Relaxed structures from a DFT study of Be on Al's site at the As core of the perfect 60° dislocation in AlAs (F-43m)

They can include metastable forms and reference structures, such as a clean host or a free molecule. Learned potentials proposed many of the starting structures, and made any amorphous part.

The defect in the dipole's cell (Al287As288Be, charge +1), relaxed in r2SCAN:
576
Lattice="18.933 -19.7561 -0.9002 22.6942 19.7561 0.4501 0 0 16.0645" pbc="T T T"
As 24.81 -0.431 -0.246
As 23.012 -3.701 0.007
Al 18.31 -2.867 -0.001
Al 25.324 -2.863 0.006
Al 23.184 -6.165 0.137
As 16.061 -3.737 0.093
As 20.676 -16.868 0.205
Al 23.043 -16.026 0.206
As 23.205 -13.559 0.235
As 25.619 -10.269 0.229
Al 20.935 -9.45 0.22
As 20.874 -6.986 0.162
As 27.97 -6.907 0.195
Al 16.248 -6.189 0.227
As 30.358 -3.417 0.16
As 10.885 -0.609 0.168
Al 16.14 -16.054 0.26
As 16.291 -13.598 0.319
Al 25.561 -12.76 0.258
Al 18.591 -12.745 0.26
As 18.63 -10.285 0.265
Al 27.959 -9.424 0.269
Al 30.311 -5.982 0.251
Al 14.06 -9.495 0.377
As 13.993 -7.063 0.384
Al 11.503 -3.033 0.448
Al 32.909 -2.759 0.448
As 11.776 -10.314 0.5
Al 9.425 -6.299 0.576
As 9.305 -3.896 0.551
As 40.516 -0.435 0.603
Al 35.987 0.432 0.638
As 7.129 -7.051 0.697
As 33.591 -0.364 0.698
Al 5.33 -2.855 0.76
As 36.528 2.852 0.774
Al 32.187 3.938 0.943
Al 34.486 7.031 0.891
As 6.103 -0.447 0.954
Al 1.264 0.444 1.045
As 32.167 6.337 0.995
As 8.934 2.831 1.135
As 29.924 3.105 1.061
Al 29.841 10.292 1.086
Al 8.704 0.381 1.161
Al 27.58 7.08 1.167
As 27.543 9.504 1.187
Al 11.397 3.573 1.318
As 11.347 6.084 1.268
As 25.325 6.189 1.296
Al 13.683 6.978 1.326
As 13.682 9.487 1.258
As 20.692 9.459 1.329
Al 16.032 10.297 1.318
Al 23.001 10.301 1.29
As 16.1 12.779 1.315
As 23.076 12.761 1.314
Al 18.464 13.577 1.348
Al 25.389 13.622 1.254
As 25.652 16.075 1.316
Al 25.454 3.744 1.362
As 18.414 6.168 1.383
Al 20.726 6.997 1.364
As 18.678 16.04 1.405
Al 21.061 16.887 1.405
As 16.25 2.867 1.467
As 23.21 2.863 1.471
Al 18.565 3.704 1.48
As 14.401 -0.491 1.639
As 21.342 -0.432 1.746
As 28.257 -0.364 1.748
Al 16.658 0.419 1.681
Al 23.61 0.426 1.722
As 19.499 -3.705 2.026
Al 21.784 -2.871 1.985
Al 30.254 0.915 2.011
As 26.615 -3.647 2.057
Al 14.887 -2.911 2.078
Al 28.963 -2.759 2.103
Al 19.557 -16.03 2.216
Al 22.051 -12.734 2.242
As 22.104 -10.265 2.23
Al 24.433 -9.447 2.228
As 17.411 -7.005 2.232
As 24.397 -6.968 2.16
Al 19.693 -6.163 2.161
Al 26.725 -6.127 2.182
As 17.229 -16.902 2.253
As 19.726 -13.569 2.261
Al 15.19 -12.745 2.339
As 29.124 -10.299 2.296
Al 17.484 -9.458 2.277
As 31.485 -6.873 2.286
As 15.201 -10.305 2.368
Al 12.839 -6.269 2.399
Al 33.872 -6.128 2.418
As 12.703 -3.84 2.389
Al 10.616 -9.516 2.51
As 34.045 -3.65 2.463
Al 36.488 -2.865 2.515
As 10.573 -7.104 2.551
As 37.049 -0.442 2.633
Al 39.427 0.421 2.613
Al 6.054 -6.21 2.733
Al 8.458 -3.126 2.715
Al 32.664 0.69 2.744
As 6.141 -3.77 2.835
Al 35.522 3.777 2.8
As 33.229 3.059 2.922
As 35.593 6.203 2.878
As 2.444 -0.414 2.993
Al 4.883 0.409 2.969
Al 31.029 7.107 3.021
As 5.282 2.866 3.087
Al 28.773 3.901 3.097
As 30.99 9.517 3.074
As 9.057 -0.763 3.225
Al 7.693 3.639 3.153
As 7.798 6.131 3.167
As 28.738 6.31 3.157
Al 26.415 10.318 3.211
Al 12.511 10.354 3.25
Al 10.161 6.938 3.259
Al 24.174 7.014 3.31
As 17.201 9.462 3.332
As 24.129 9.464 3.292
Al 19.535 10.283 3.338
As 19.613 12.749 3.349
As 26.447 12.756 3.26
Al 21.948 13.589 3.329
Al 24.552 16.917 3.331
As 12.671 2.762 3.351
As 26.602 2.907 3.373
Al 15 3.671 3.442
As 14.89 6.154 3.353
As 21.889 6.166 3.376
Al 17.224 6.987 3.38
As 22.192 16.048 3.385
As 19.761 2.868 3.509
Al 22.044 3.71 3.467
Al 13.165 0.307 3.574
As 17.866 -0.427 3.733
Al 20.142 0.422 3.72
Al 27.037 0.496 3.709
As 24.808 -0.428 3.772
As 23.01 -3.698 4.022
Al 18.311 -2.865 4.012
Al 25.322 -2.86 4.022
As 16.065 -3.736 4.103
As 20.685 -16.876 4.205
Al 23.054 -16.047 4.2
As 23.209 -13.573 4.241
As 25.619 -10.274 4.243
Al 20.934 -9.447 4.235
As 20.873 -6.983 4.176
As 27.969 -6.908 4.213
Al 16.251 -6.186 4.239
Al 23.183 -6.163 4.153
As 30.358 -3.418 4.177
Al 16.142 -16.057 4.271
As 16.293 -13.602 4.33
Al 25.563 -12.767 4.267
Al 18.592 -12.745 4.274
As 18.63 -10.284 4.279
Al 27.959 -9.427 4.287
Al 30.31 -5.983 4.268
Al 14.061 -9.494 4.386
As 13.996 -7.063 4.387
Al 11.632 -3.048 4.446
As 11.167 -0.668 4.439
As 11.771 -10.3 4.495
Al 32.909 -2.76 4.464
Al 9.456 -6.389 4.609
As 40.54 -0.438 4.591
Al 35.987 0.429 4.65
As 7.136 -7.064 4.721
As 9.446 -4.002 4.714
As 33.591 -0.365 4.712
As 36.53 2.848 4.786
Al 5.178 -2.846 4.871
Al 34.484 7.04 4.897
Al 1.302 0.436 5.005
Al 32.188 3.941 4.956
As 32.167 6.341 5.006
As 5.779 -0.428 5.081
As 29.926 3.105 5.075
Al 29.84 10.279 5.105
Al 8.191 0.367 5.163
As 8.865 2.774 5.173
Al 27.579 7.076 5.184
As 27.539 9.498 5.204
Al 11.358 3.489 5.319
As 11.332 6.03 5.28
As 25.323 6.187 5.313
Al 13.665 6.954 5.339
As 13.675 9.471 5.274
As 20.683 9.453 5.346
Al 16.026 10.288 5.333
Al 22.992 10.293 5.308
As 16.098 12.773 5.329
As 23.052 12.752 5.335
Al 25.359 13.608 5.283
Al 25.451 3.742 5.379
As 18.41 6.163 5.4
Al 20.721 6.992 5.381
Al 18.463 13.574 5.358
As 18.685 16.038 5.411
As 25.551 16.065 5.361
Al 21.072 16.886 5.398
As 16.245 2.857 5.484
As 23.207 2.861 5.489
Al 18.557 3.699 5.496
As 14.416 -0.509 5.666
Al 16.66 0.409 5.711
Al 23.605 0.425 5.742
As 21.335 -0.431 5.771
As 28.257 -0.364 5.763
As 19.499 -3.704 6.043
Al 21.783 -2.871 6.003
Al 30.255 0.915 6.029
As 26.613 -3.647 6.072
Al 14.912 -2.916 6.108
Al 28.963 -2.759 6.119
Al 19.561 -16.039 6.223
Al 22.052 -12.739 6.249
As 22.102 -10.269 6.243
Al 24.43 -9.448 6.241
As 17.411 -7.004 6.247
As 24.394 -6.969 6.175
Al 19.693 -6.163 6.177
Al 26.723 -6.127 6.198
As 17.231 -16.905 6.265
As 19.726 -13.575 6.273
Al 15.193 -12.754 6.35
As 29.122 -10.314 6.31
Al 17.485 -9.459 6.291
As 31.484 -6.88 6.301
As 15.205 -10.317 6.373
Al 12.859 -6.3 6.422
Al 33.872 -6.132 6.433
As 12.745 -3.881 6.423
Al 10.627 -9.557 6.533
As 34.049 -3.653 6.476
Al 36.495 -2.867 6.526
As 10.599 -7.154 6.587
As 37.06 -0.445 6.64
Al 39.441 0.416 6.61
Al 6.049 -6.229 6.754
Al 8.446 -3.126 6.774
Al 32.667 0.689 6.759
Al 35.523 3.774 6.81
As 6.135 -3.791 6.856
As 33.23 3.057 6.935
As 35.593 6.2 6.881
As 2.304 -0.412 7.047
Al 31.028 7.095 7.037
As 9.04 -0.758 7.149
Al 4.667 0.45 7.063
As 5.244 2.877 7.12
Al 28.772 3.895 7.112
As 30.991 9.502 7.091
Al 7.667 3.644 7.168
As 7.784 6.132 7.187
As 28.736 6.303 7.173
Al 26.409 10.308 7.229
Al 10.156 6.916 7.265
Al 24.169 7.008 7.327
As 17.191 9.451 7.348
As 24.122 9.458 7.309
Al 12.508 10.345 7.264
As 26.439 12.747 7.278
As 12.651 2.735 7.365
As 26.601 2.902 7.388
As 14.877 6.138 7.367
As 21.884 6.16 7.393
Al 17.212 6.975 7.395
Al 19.523 10.273 7.354
As 19.594 12.739 7.367
Al 21.925 13.579 7.35
As 22.136 16.039 7.412
Al 24.471 16.912 7.378
As 19.753 2.863 7.527
Al 14.98 3.654 7.452
Al 22.038 3.705 7.485
Al 13.122 0.281 7.577
Al 20.129 0.418 7.748
Al 27.035 0.492 7.725
As 17.849 -0.432 7.772
As 24.806 -0.431 7.789
As 23.007 -3.701 8.04
Al 18.32 -2.867 8.037
Al 25.32 -2.863 8.039
As 16.078 -3.737 8.136
As 20.666 -16.871 8.23
Al 23.03 -16.025 8.225
As 20.869 -6.986 8.194
As 27.97 -6.911 8.226
Al 23.18 -6.166 8.169
As 30.36 -3.419 8.192
Al 16.145 -16.058 8.288
As 16.29 -13.6 8.35
As 23.199 -13.558 8.261
Al 25.555 -12.76 8.283
Al 18.592 -12.748 8.29
As 18.626 -10.286 8.297
As 25.616 -10.269 8.259
Al 20.932 -9.451 8.25
Al 27.959 -9.431 8.298
Al 16.259 -6.19 8.261
Al 30.311 -5.985 8.282
Al 14.073 -9.528 8.4
As 14.02 -7.105 8.397
Al 11.617 -3.065 8.437
As 11.786 -10.34 8.51
Al 32.915 -2.759 8.478
As 11.118 -0.68 8.474
Al 9.454 -6.421 8.62
As 40.487 -0.439 8.626
As 7.132 -7.084 8.737
As 9.443 -4.034 8.741
As 33.603 -0.365 8.725
Al 36 0.429 8.663
As 36.531 2.852 8.802
Al 5.146 -2.861 8.879
Al 34.49 7.01 8.912
Al 32.187 3.931 8.971
As 32.168 6.329 9.022
As 5.704 -0.434 9.085
Al 8.111 0.338 9.069
Al 1.219 0.45 9.059
As 29.925 3.098 9.089
Al 29.838 10.26 9.121
As 8.831 2.744 9.183
Al 27.576 7.067 9.2
As 27.535 9.489 9.22
Al 11.323 3.464 9.321
As 11.321 6.01 9.296
As 25.319 6.181 9.329
As 13.669 9.459 9.29
Al 16.019 10.28 9.35
Al 22.983 10.286 9.324
As 23.04 12.744 9.35
As 16.09 12.766 9.347
Al 25.346 13.598 9.3
Al 25.45 3.737 9.394
As 18.399 6.151 9.415
Al 13.655 6.94 9.352
Al 20.712 6.983 9.397
As 20.674 9.445 9.362
Al 18.453 13.568 9.38
As 18.666 16.033 9.436
As 25.523 16.055 9.375
Al 21.044 16.882 9.434
As 16.224 2.843 9.5
As 23.206 2.857 9.503
Al 18.543 3.686 9.512
As 14.33 -0.515 9.739
Al 16.608 0.393 9.741
As 21.335 -0.436 9.789
As 28.258 -0.368 9.778
Al 23.604 0.422 9.759
Al 21.783 -2.875 10.023
Al 30.259 0.906 10.033
As 19.498 -3.706 10.069
As 26.614 -3.65 10.087
Al 14.913 -2.918 10.134
Al 28.964 -2.762 10.133
As 24.395 -6.97 10.191
Al 19.691 -6.165 10.198
Al 26.723 -6.129 10.212
As 17.226 -16.904 10.287
Al 19.554 -16.035 10.251
As 19.724 -13.573 10.293
Al 22.049 -12.736 10.273
As 22.101 -10.267 10.262
As 29.12 -10.314 10.324
Al 17.482 -9.459 10.312
Al 24.43 -9.448 10.258
As 17.407 -7.004 10.275
As 31.482 -6.881 10.317
Al 15.191 -12.749 10.375
As 15.199 -10.309 10.412
Al 12.869 -6.356 10.417
As 12.767 -3.943 10.379
Al 10.631 -9.6 10.538
Al 33.869 -6.133 10.45
As 34.043 -3.653 10.496
As 10.611 -7.208 10.577
Al 36.486 -2.867 10.552
As 37.049 -0.443 10.668
Al 39.426 0.419 10.654
Al 6.034 -6.259 10.768
Al 8.399 -3.236 10.797
Al 32.67 0.687 10.77
Al 35.524 3.774 10.832
As 6.081 -3.825 10.858
As 35.592 6.2 10.91
As 33.229 3.056 10.953
As 8.789 -0.805 11.11
As 2.282 -0.41 11.066
Al 4.634 0.463 11.078
As 5.227 2.884 11.134
Al 28.771 3.887 11.128
Al 31.026 7.081 11.052
As 30.988 9.484 11.106
Al 7.647 3.644 11.171
As 7.778 6.131 11.199
As 28.733 6.294 11.189
Al 26.401 10.296 11.243
Al 10.148 6.918 11.274
Al 24.165 7.002 11.342
As 24.115 9.45 11.323
Al 12.506 10.344 11.278
As 26.423 12.732 11.291
As 12.615 2.739 11.403
As 26.599 2.898 11.404
As 14.868 6.128 11.384
As 21.88 6.155 11.407
Al 17.208 6.968 11.412
As 17.188 9.445 11.365
Al 19.522 10.27 11.372
As 19.594 12.737 11.385
Al 21.926 13.578 11.371
As 22.14 16.038 11.435
Al 24.479 16.909 11.409
As 19.752 2.859 11.539
Al 14.975 3.645 11.474
Al 22.037 3.701 11.498
Al 13.113 0.326 11.705
Al 27.038 0.49 11.74
As 17.839 -0.435 11.784
As 24.81 -0.434 11.803
Al 20.124 0.414 11.76
As 23.011 -3.703 12.057
Al 18.31 -2.868 12.059
Al 25.323 -2.865 12.055
As 20.873 -6.986 12.211
As 27.969 -6.91 12.242
Al 23.183 -6.167 12.186
As 16.061 -3.733 12.166
As 30.358 -3.42 12.208
As 10.967 -0.929 12.199
As 20.67 -16.87 12.254
Al 16.141 -16.057 12.309
Al 23.034 -16.032 12.255
As 23.202 -13.563 12.283
Al 25.557 -12.764 12.303
Al 18.591 -12.747 12.309
As 18.628 -10.286 12.314
As 25.617 -10.272 12.276
Al 20.933 -9.451 12.269
Al 27.958 -9.428 12.313
Al 16.244 -6.188 12.285
Al 30.31 -5.984 12.298
As 16.29 -13.601 12.369
Al 14.058 -9.496 12.435
Al 11.563 -3.32 12.383
As 11.774 -10.319 12.549
As 13.989 -7.063 12.454
Al 32.909 -2.759 12.497
Al 9.444 -6.512 12.601
As 7.114 -7.121 12.747
As 33.59 -0.364 12.745
As 40.508 -0.437 12.657
Al 35.987 0.431 12.687
As 9.376 -4.164 12.752
As 36.528 2.851 12.823
Al 5.188 -2.886 12.925
Al 34.487 7.027 12.94
Al 32.188 3.935 12.99
As 32.168 6.334 13.043
As 5.661 -0.427 13.091
Al 1.254 0.446 13.106
Al 8.002 0.392 13.101
As 29.925 3.101 13.108
Al 29.824 10.236 13.136
As 8.818 2.763 13.195
Al 27.571 7.057 13.216
As 27.524 9.474 13.234
As 11.317 6.037 13.314
As 25.315 6.176 13.345
As 13.671 9.466 13.305
Al 22.99 10.29 13.342
Al 25.356 13.603 13.321
Al 11.325 3.509 13.364
Al 25.449 3.734 13.411
As 18.406 6.157 13.43
Al 13.661 6.95 13.371
Al 20.719 6.987 13.412
As 20.681 9.449 13.378
Al 16.023 10.285 13.366
As 23.05 12.748 13.368
As 16.093 12.77 13.363
Al 18.457 13.572 13.398
As 25.55 16.058 13.401
As 16.237 2.853 13.514
As 23.205 2.855 13.519
Al 18.556 3.692 13.526
As 18.672 16.036 13.455
Al 21.054 16.885 13.459
As 14.318 -0.495 13.767
As 21.341 -0.437 13.796
As 28.258 -0.366 13.795
Al 16.611 0.404 13.75
Al 23.608 0.421 13.771
Al 21.785 -2.875 14.037
As 19.502 -3.709 14.081
As 26.615 -3.649 14.104
Al 14.869 -2.915 14.149
Al 30.255 0.912 14.061
As 24.397 -6.97 14.208
Al 19.693 -6.167 14.212
Al 26.725 -6.129 14.229
Al 28.964 -2.76 14.151
As 17.227 -16.902 14.305
Al 19.555 -16.032 14.271
As 19.725 -13.571 14.31
Al 22.05 -12.735 14.291
As 22.103 -10.267 14.279
As 29.122 -10.301 14.341
Al 17.483 -9.46 14.327
Al 24.432 -9.448 14.275
As 17.41 -7.007 14.286
As 31.484 -6.875 14.333
As 9.567 -1.093 14.272
Al 15.19 -12.748 14.39
As 15.201 -10.309 14.424
Al 12.822 -6.265 14.474
Al 33.872 -6.129 14.467
As 12.677 -3.822 14.478
As 34.044 -3.65 14.512
Al 10.623 -9.549 14.582
As 10.575 -7.148 14.637
Be 8.572 -3.252 14.614
Al 36.488 -2.865 14.568
As 37.048 -0.442 14.685
Al 39.427 0.421 14.671
Al 6.09 -6.153 14.763
As 6.378 -3.727 14.809
Al 32.665 0.689 14.793
Al 35.521 3.776 14.85
As 35.592 6.202 14.929
As 33.228 3.058 14.972
As 2.355 -0.409 15.108
Al 28.773 3.895 15.146
Al 31.028 7.095 15.073
As 30.99 9.501 15.128
Al 4.75 0.439 15.159
As 5.246 2.882 15.164
Al 7.661 3.648 15.198
As 7.787 6.135 15.223
As 28.736 6.302 15.207
Al 10.153 6.937 15.3
As 24.136 9.469 15.34
Al 26.425 10.329 15.257
Al 12.51 10.352 15.295
As 26.481 12.772 15.298
As 12.663 2.804 15.41
As 26.601 2.903 15.421
As 14.888 6.158 15.4
As 21.89 6.166 15.423
Al 17.224 6.987 15.427
Al 24.176 7.017 15.358
As 17.199 9.461 15.381
Al 19.532 10.28 15.388
As 19.605 12.746 15.401
Al 21.938 13.585 15.388
Al 24.506 16.914 15.431
Al 15.011 3.681 15.488
Al 22.044 3.71 15.515
As 22.16 16.044 15.454
As 19.76 2.867 15.556
Al 13.103 0.38 15.717
As 17.861 -0.43 15.779
Al 20.14 0.421 15.765
Al 27.038 0.493 15.757
